[r²SCAN+rVV10] PdBr2F in Immm: calculated E_gap = 0.00 eV
[rev-vdW-DF2] NaH₂S(SeH) in Cc, No. 9: E_f = -0.34 eV per atom
[DFT-r2SCAN] WAl₁₂ in Im3̄, No. 204: net magnetic moment μ = 0.00 Bohr magnetons per atom
[r²SCAN+D4] CuI₃ in R3̄m, No. 166: E_f = 0.04 eV per atom
[r²SCAN+rVV10] CaAuZn₂P₂ in P6₃/mmc, No. 194: atomic volume = 19.0 Å³ per atom
[DFT-r2SCAN] Cu3Au-type TiPt₃: E_f = -0.92 eV per atom
[DFT-PBEsol] A15 Ta₃Sb: Allen–Dynes logarithmic average frequency = 14.1 meV, product λ⟨ω²⟩ of EPC constant and mean square phonon frequency = 83 meV²
[DFT-HSE06] BaP₈ in C2/m, No. 12: Heyd–Scuseria–Ernzerhof (HSE06) energy gap E_g = 0.00 eV
[DFT-r2SCAN] BaCuScSe₃ in Cmcm, No. 63: ρ_calc = 5.53 g cm⁻³, formation energy ΔE_cp relative to the most competing phases = -56 meV per atom, cohesive energy (E_coh) = 4.66 eV per atom
[DFT-HSE06] PbPtI₆ in P312, No. 149: calculated E_gap = 1.23 eV
[DFT-r2SCAN] CsRh₂S₂ in I4/mmm, No. 139: transport spin polarisation P_t (negative for minority spin) = 17 %, smallest principal value of the plasma frequency tensor = 1.75 eV, maximum plasma frequency over all directions = 4.30 eV, ρλ product = 15.5 10⁻¹⁶ Ω m², best-axis ρλ product = 11.2 10⁻¹⁶ Ω m², ρλ along the worst axis = 62.2 10⁻¹⁶ Ω m²
[linear response in PBEsol] C15 CaAl₂ in Fd3̄m, No. 227: total EPC strength = 0.33
[DFT-PBEsol] LaSeBr in Pnma, temperature: 300: four-phonon scattering fraction for heat-carrying phonons at 300 K (BTE, PBEsol) = 22 %, PBEsol BTE phonon MFP at 50% thermal conductivity accumulation at 300 K = 1.5 nm
[PBEsol, with the gap widened to HSE06's] CaMgSn₂O₆ in R3, No. 146, carriers: electrons: electronic dielectric constant with a scissor shift to the HSE06 band gap = 3.5, total (electronic + ionic) dielectric constant with the gap shifted to that of HSE06 = 10.8
[DFT-PBE] Th₂AsN₂ in I4/mmm, No. 139: E_f = -1.47 eV per atom
[r²SCAN+rVV10] Gd₂SnO₂I₄ in I4/mmm, No. 139: atomic volume = 28.1 Å³ per atom
[r²SCAN+rVV10] LaCuP₂ in P4/nmm, No. 129: ρ_calc = 5.84 g cm⁻³, formation energy ΔE_cp relative to the most competing phases = 38 meV per atom, cohesive energy (E_coh) = 4.87 eV per atom, DOS(E_F) = 0.25 per eV per atom
[r²SCAN+rVV10] RbPtTl4Te2 in P4/mmm: net magnetic moment μ = 0.00 Bohr magnetons per atom
[DFT-r2SCAN] Zn₂(SO₄)S in C2/m, No. 12: calculated minimum direct energy gap = 3.77 eV
[PBEsol with the coupling to phonons] HfMo₂ in Fd3̄m, No. 227: electronic heat capacity coefficient γ_el = 4.54 mJ/(mol K²)
[DFT-r2SCAN] VNiSn in P6₃/mmc, No. 194: largest atomic magnetic moment = 2.10 μ_B, spontaneous magnetization = 0.00 T, absolute spin polarisation at the Fermi level = 0.0 %, min(E_non-FM) − E_FM = -124 meV per magnetic atom
[r²SCAN, averaged at 300 K] RbLiSnO2 in C2/m: mean hole effective mass m_h* = 2.65 m₀
[r²SCAN+rVV10] K2BaAs4S10 in P1: atomic volume = 27.8 Å³ per atom
[DFT-r2SCAN] MoI₄F₂ in I4/mmm, No. 139: lowest principal plasma energy = 0.37 eV, flat-surface solar absorptance = 69 %, Q_LSP (−ε′/ε″) at 633 nm = 0.00, reflectance R at λ = 633 nm = 26 %, visible light transmittance of a film 10 nm thick = 65 %
[DFT-r2SCAN] FeAu₃ in P4/mmm, No. 123: E_f = 0.12 eV per atom
[DFT-r2SCAN] TlP₂ON₃ in Ima2, No. 46: E_f = -0.80 eV per atom
[DFT-r2SCAN] BaHf(PO4)2 in C2/m: net magnetic moment μ = 0.00 Bohr magnetons per atom
[r²SCAN with independent particles and HSE06's gap, where absorption reaches 1 per μm] SnF3 in R-3 (remark: by direct transitions alone, 0.26 eV above the indirect gap): photon energy at which the absorption coefficient reaches 1 μm⁻¹ = 4.75 eV
[isotropic Eliashberg theory in PBEsol] Y₃Sc₆Tl₂PbC₃ in P4/mmm, No. 123: superconducting critical temperature T_c from the isotropic Eliashberg equations = 0.0 K
[r²SCAN+rVV10] Na₃CrO₃F₃ in R3, No. 146: ρ_calc = 3.11 g cm⁻³, formation energy ΔE_cp relative to the most competing phases = 56 meV per atom, cohesive energy (E_coh) = 4.27 eV per atom
[G₀W₀@r²SCAN] Cs2Zr2O5 in C2/m, gap: G0W0: calculated G0W0 direct quasiparticle gap = 6.22 eV
[the Bethe-Salpeter equation (on r²SCAN's bands)] MgTi₂O₂(PO₄)₂ in P2₁/c, No. 14, gap: G0W0: E_b^BSE (lowest singlet exciton) = 1.775 eV, first bright exciton energy above S_1 = 667 meV, energy of the first non-dark singlet exciton relative to the lowest singlet = 0.000 meV, total oscillator strength density of the lowest-lying bright exciton = 0.26 per nm³, oscillator strength of the first bright exciton along its strongest polarization direction = 0.8 per nm³, singlet–triplet exchange splitting of the lowest exciton = 163.4 meV